Computed values

Formula  Space group  Case  Method  Remark  Result
O2 adsorbed on Ru(10-15) precovered with 1.8 acac per nm²  -  1.69 nm² cell, acac: acetylacetonate  RPBE//rev-vdW-DF2  the same calculation in rev-vdW-DF2 missed its lab check on clean surfaces; an adsorbed state may be short-lived; only a state on top of the layer, and a chemisorbed one may have been missed; it may split as it lands  surface binding energy of the adsorbate, Eb (negative if bound) -0.06 eV
InGaZnO4  P2/m  Sn on Ga's site next to W on In's site, with its cations ordered, on the In site with 6 O neighbours at a mean 2.19 Å, net spin 1 μB at charge +3 and 2 μB at charge +2  DD-r²SCAN  the same atoms are lower as another defect; the pair isn't bound at some charges  mass-weighted displacement ΔQ between charge states +3 and +2 2.68 amu^½ Å; maximum ionic displacement between the +3 and +2 charge states 0.12 Å